r²SCAN+rVV10 predicts that monoclinic C₁₄H₁₀Li₂O₆ (P2₁/c) has a first-order pressure coefficient of the electronic gap of -140 meV/GPa, a computed band-gap deformation potential dE_g/d ln V of 2.91 eV, a computed direct-gap volume deformation potential aV of 3.30 eV and a B of 20.8 GPa. HSE06 gives triclinic C₁₄H₁₈O₂ (P-1) a computed energy gap of 4.0 eV. r2SCAN gives NaAmNb4O12 (I4/mmm) a mean atoms-in-molecules (AIM) charge on Na of 0.91 e, a mean atoms-in-molecules (AIM) charge on Am of 2.16 e, a mean atoms-in-molecules (AIM) charge on Nb of 2.93 e and a mean atoms-in-molecules (AIM) charge on O of -1.23 e. r2SCAN predicts that CaNbGe3 (P63/mmc) has an elastic stiffness C11 of 171 GPa, an elastic stiffness C12 of 76.6 GPa, an elastic stiffness C13 of 51.9 GPa, an elastic stiffness C33 of 156 GPa and an elastic stiffness C44 of 51.5 GPa. r2SCAN predicts that orthorhombic Ga₄Rh₅La₂ (Fmmm) has a PDOS(EF) of lanthanum 5d orbitals per eV per atom of La of 0.44, a PDOS(EF) of lanthanum 4f orbitals per eV per atom of La of 0.053, a PDOS(EF) of rhodium 4d orbitals per eV per atom of Rh of 0.35, a PDOS(EF) of gallium 4s orbitals per eV per atom of Ga of 0.044 and a PDOS(EF) of gallium 4p orbitals per eV per atom of Ga of 0.29. HSE06 gives monoclinic Be₂CaRb₂Se₄ (C2/m) a computed energy gap of 3.3 eV. r2SCAN predicts that rhombohedral Ga₅Sr₆N (R-3c) has an elastic stiffness C11 of 70.7 GPa, an elastic stiffness C12 of 25.6 GPa, an elastic stiffness C13 of 18.6 GPa, an elastic stiffness C33 of 79.1 GPa, an elastic stiffness C44 of 26.6 GPa and an elastic stiffness C14 of 5.4 GPa. r2SCAN gives monoclinic Zn₄Au₂Y₃ (C2/m) an yttrium 4d occupation number per atom of 2.4, a centroid of the occupied Y 4d PDOS (EF = 0) of -2.24 eV, a gold 5d occupation number per atom of 9.6, a centroid of the occupied Au 5d PDOS (EF = 0) of -4.98 eV, a zinc 3d occupation number per atom of 9.9 and a centroid of the occupied Zn 3d PDOS (EF = 0) of -7.33 eV. r2SCAN gives hexagonal CuPt₂Mg₃La₃ (P-62m) a perceptual lightness L* of 82, a colour parameter a* of -2, a CIELAB b* (+ yellow, − blue) of 14 and a chroma (C*ab) of 14. r2SCAN gives tetragonal Al₂CuIr₂Ti₂Mg (P-4m2) a Ti quadrupolar coupling magnitude of 4.60 MHz, a max. NQR freq. (Ti) of 0.926 MHz, an EFG tensor eigenvalue Vzz for Cu of 0.84 ×10²¹ V/m², an electric field gradient asymmetry η at the copper nucleus of 0.00, a Cu quadrupolar coupling magnitude of 4.48 MHz and a max. NQR freq. (Cu) of 2.24 MHz. r2SCAN predicts that tetragonal Ga₃PtBa (I4mm) has a N(EF) including spin-orbit coupling of 0.46 per eV per atom. r2SCAN gives Ti2Cu4Zn (Immm) a Zn quadrupolar coupling magnitude of 11.8 MHz and a max. NQR freq. (Zn) of 3.22 MHz. r2SCAN predicts that tetragonal AcLaO₂Te (I4mm) has a distance to the convex hull of 6 meV/atom, an E_coh of 6.37 eV per atom, a volumetric mass density of 7.40 g/cm³ and an E_form (SOC) of -3.283 eV per atom. r2SCAN gives purple gold (Al₂Au) a perceptual lightness L* of 65, a colour parameter a* of 46, a CIELAB b* (+ yellow, − blue) of 4 and a chroma (C*ab) of 46. r²SCAN+rVV10 shifted to the HSE06 gap predicts that monoclinic TeSe₂ (C2) has an index of refraction along b at a wavelength of 589 nm of 4.10, a refractive index at 589 nm for light polarized at 18° to a of 4.16 and a refractive index at 19° from [001] at a wavelength of 589 nm of 5.29. r2SCAN gives the 119Sn nuclear gamma resonance (NGR) spectrum of tetragonal Sn₄Cu₃IrLa₂ (P-4m2) a ⟨δ⟩ relative to CaSnO₃ or SnO₂ of 1.78 mm/s. r2SCAN gives orthorhombic Bi₄Au₃Pd (Pmm2) a mean atoms-in-molecules (AIM) charge on Pd of -0.41 e, a mean atoms-in-molecules (AIM) charge on Au of -0.58 e and a mean atoms-in-molecules (AIM) charge on Bi of 0.54 e. r2SCAN predicts that monoclinic WTa₃ (Cm) has a mean atoms-in-molecules (AIM) charge on Ta of 0.25 e and a mean atoms-in-molecules (AIM) charge on W of -0.74 e. r2SCAN gives tetragonal AuPt₂Y₃ (P4/mmm) an yttrium 4d occupation number per atom of 2.1, a centroid of the occupied Y 4d PDOS (EF = 0) of -2.92 eV, a platinum 5d occupation number per atom of 9.0, a centroid of the occupied Pt 5d PDOS (EF = 0) of -3.50 eV, a gold 5d occupation number per atom of 9.6 and a centroid of the occupied Au 5d PDOS (EF = 0) of -5.15 eV. r²SCAN+U shifted to the HSE06 gap gives monoclinic Fe₈SiO₁₂ (P2₁/m) an index of refraction along b at a wavelength of 589 nm of 1.38, a refractive index at 589 nm for light polarized at 43° to a of 2.36 and a refractive index at 43° from [001] at a wavelength of 589 nm of 2.78. r2SCAN gives PdPtCu (I4mm) a volume-specific absorption cross-section σ_abs/V of a small sphere in H₂O (400–700 nm) of 17 μm²/μm³ and a volume-specific absorption cross-section σ_abs/V of a small sphere in H₂O (700–1350 nm) of 3.2 μm²/μm³. r2SCAN gives Ni3Ir2Ga3 (Cmmm) an elastic stiffness C11 of 309 GPa, an elastic stiffness C12 of 182 GPa, an elastic stiffness C13 of 171 GPa, an elastic stiffness C22 of 308 GPa, an elastic stiffness C23 of 151 GPa and an elastic stiffness C33 of 320 GPa. r2SCAN gives hexagonal SnAuHf₄N₂ (P-6m2) a bulk modulus B of 176 GPa. r²SCAN+rVV10 gives tetragonal GaTl₄Br₅ (I4/mmm) an electron eff. mass (ab plane) of 0.37 m₀ and an electron m* (∥ c) of 0.46 m₀. r²SCAN+rVV10 gives C3H7Br2NO2Pb (P21/c) a lead 6p occupation number per atom of 1.0, an occupied Pb 6p band center relative to the valence band maximum of -2.94 eV, a carbon 2p occupation number per atom of 2.5, an occupied C 2p band center relative to the valence band maximum of -5.90 eV, an oxygen 2p occupation number per atom of 4.7 and an occupied O 2p band center relative to the valence band maximum of -4.05 eV. r2SCAN predicts that tetragonal Y₃C₄ (P4/mnc) has a mean atoms-in-molecules (AIM) charge on Y of 1.82 e and a mean atoms-in-molecules (AIM) charge on C of -1.36 e. r2SCAN predicts that IrZn15 (P-6m2) has an ε″ (interband, 0.5 eV) of 141, an ε″ (interband, 0.75 eV) of 76, an ε″ (interband, 1 eV) of 44, an ε″ (interband, 1.25 eV) of 28, an ε″ (interband, 1.5 eV) of 27 and an ε″ (interband, 2 eV) of 30. r²SCAN+U+rVV10 gives monoclinic VSrCsI₆ (C2) a computed energy gap of 1.2 eV. r²SCAN+rVV10 gives cubic MgLa₃N (Pm-3m) an ε″ (interband, 0.5 eV) of 38, an ε″ (interband, 0.75 eV) of 17, an ε″ (interband, 1 eV) of 8.9, an ε″ (interband, 1.25 eV) of 15, an ε″ (interband, 1.5 eV) of 20 and an ε″ (interband, 2 eV) of 16. r2SCAN predicts that monoclinic NpNaGeO₅ (C2/c) has a distance to the convex hull of 45 meV/atom, an E_coh of 5.46 eV per atom, a volumetric mass density of 5.89 g/cm³ and an E_form (SOC) of -2.537 eV per atom. r2SCAN gives rhombohedral W₃V₃Si₂ (R32) an elastic stiffness C11 of 454 GPa, an elastic stiffness C12 of 151 GPa, an elastic stiffness C13 of 163 GPa, an elastic stiffness C33 of 443 GPa, an elastic stiffness C44 of 166 GPa and an elastic stiffness C14 of 22.4 GPa. r²SCAN with spin–orbit coupling gives monoclinic Na₂KPO₃S (Cm) a valence-band spin splitting Δv of 2 meV and a conduction-band spin splitting of 0.00 meV.